wurtzite SiGe (P63mc) by SCAN => energy difference ΔE with respect to the Pmc21 phase 24.21 meV per atom
trigonal ordered Cd0.5Zn0.5O (#156) by LDA => energy difference ΔE with respect to the Pmc21 phase 43.29 meV per atom
CdZnSe2 (P3m1) by Stillinger-Weber (force field) => energy difference ΔE with respect to the Pmc21 phase 9.96 meV per atom
MgZnO2 (R-3m) by revPBE+D3(BJ)+U => energy difference ΔE with respect to the Pmc21 phase -56.06 meV per atom